{"compound": "ZrN", "space_group": "#225", "system": "Sn in solid solution, chemical potentials bounded by the elemental phases or spontaneous vacancy formation, competing compounds not considered", "method": "PBEsol on r2SCAN geometries", "remark": "the same calculation in r2SCAN missed its lab check", "activation energy for N-vacancy-mediated diffusion at equilibrium under Zr-rich conditions, referenced to the most stable site [eV]": 3.92, "activation energy for N-vacancy-mediated diffusion at equilibrium under N-rich conditions, referenced to the most stable site [eV]": 12.84}